Calculated properties

Formula & System & Method & ECN(Sc) & Average bond length of Sc [angstrom] & ECN(Hf) & Average bond length of Hf [angstrom] & ECN(Zr) & Average bond length of Zr [angstrom] \\
\hline
polar orthorhombic (Pca21) Hf0.5Zr0.5O2 with Sc on 6.25% of the cation sites and H on 3.12% of the anion sites & stress-free, Hf15Zr15Sc2O62H2 SQS supercell, one configuration & r2SCAN+rVV10 & 6.9 & 2.152 & 6.8 & 2.130 & 6.7 & 2.143 \\
polar orthorhombic (Pca21) Hf0.5Zr0.5O2 with Sc on 12.5% of the cation sites and compensating vacancies on 3.12% of the O sites & clamped to the polar phase's (001) plane at -2% biaxial strain, in its own lowest orientation, one quasi-random Hf14Zr14Sc4O62 cell & r2SCAN+rVV10 & 6.2 & 2.127 & 6.6 & 2.121 & 6.5 & 2.132 \\